Simulation summary

Formula & Symmetry & Theory & Remark & Result \\
\hline
ZnInIO6 & P321 & r2SCAN+rVV10 & - & formation energy -1.15 eV per atom \\
crystal of WSe$_{2}$ grown under hydrogen at 10^0 bar, anion share 0.12 and a temperature of 1100 °C, with arsenic doping of 10^17.5 per cm³ & - & r2SCAN & in holes, at the solubility limit & log10 of the doping limit per cm³ 20.21 \\
KErTe$_{2}$ & R$\bar{3}$m, rhombohedral & r2SCAN+rVV10 & - & formation energy -1.63 eV per atom \\
inverse spinel magnesium orthostannate & Imma, orthorhombic & r²SCAN & - & formation energy -2.50 eV per atom \\